- amorphous InGaZnO4, O atom (bonded to 3 In and 1 Ga; 2.61 Å from the defect) at an O vacancy holding one H (charge +1; as H on metal; the missing O was bonded to 1 In and 3 Zn; nearest metals Zn at 1.9 Å, Zn at 2.0 Å, In at 2.0 Å, Zn at 2.8 Å and Zn at 3.3 Å): DFT (r2SCAN) (remark: not checked against measurements; a learned potential made the glass; includes a lasting rearrangement of the glass; without the cell's charged background, about 0.2 eV higher per unit of positive charge; with the core hole its sign may differ) O 1s BE shift (initial state only) vs. mean O BE of the defect-free film -0.15 eV, initial-state O 1s core-level binding energy shift relative to the same atom in the defect-free structure 0.06 eV